First-principles data

With r2SCAN, we obtain for EuRbP4O12 [P2_1/c] an elastic constant (C46) of -16.1 GPa.